{"formula": "disordered RuO2 layer on Ru(0001), with 3.8 OH per nm² (a model of ruthenium's native oxide)", "case": "reaction O-H* + Ru(tmm)(CO)3 → O-Ru(CO)3(tmm·H)* (Ru(tmm)(CO)3 = tricarbonyl(trimethylenemethane)ruthenium) at a full inhibitor layer of (dimethylamino)trimethylsilane (bound by SiMe3(NMe2) + H* → SiC3H9* + C2H7N; 2.5 per nm²), less one molecule per cell,, 1.57 nm² cell, gas at 10 Pa", "xc": "transition-state theory on r2SCAN+rVV10", "remark": "not checked against measurements; one patch of a glass that a learned potential made; other bonds change too; the product can fall back, so it assumes a further step that takes 1 s; with estimated vibrations", "base-10 logarithm of the per-site net rate in s⁻¹ at 150 °C, assuming no competing reactions": -11.4, "base-10 logarithm of the per-site net rate in s⁻¹ at 250 °C, assuming no competing reactions": -11.9, "base-10 logarithm of the per-site net rate in s⁻¹ at 350 °C, assuming no competing reactions": -12.3}
{"formula": "bare (0001) face of cobalt", "case": "reaction [C2H3O2]* + Hf(NMe2)4 → NMe2* + [C2H3O2]Hf(NMe2)3* (Hf(NMe2)4 = tetrakis(dimethylamido)hafnium) at a full inhibitor layer of acetic acid (bound by AcOH → C2H3O2* + ½ H2; 6.8 per nm²), less one molecule per cell,, 10 Pa gas pressure, 1.47 nm² cell", "xc": "transition-state theory on optB88-vdW//r2SCAN+rVV10", "remark": "not checked against measurements; an upper limit; from a constrained structure, not a true saddle; the final products' energy is unknown; the true top may be higher; with estimated vibrations", "base-10 logarithm of the per-site net rate in s⁻¹ at 150 °C, assuming no competing reactions": -18.3, "base-10 logarithm of the per-site net rate in s⁻¹ at 250 °C, assuming no competing reactions": -15.9, "base-10 logarithm of the per-site net rate in s⁻¹ at 350 °C, assuming no competing reactions": -14.1}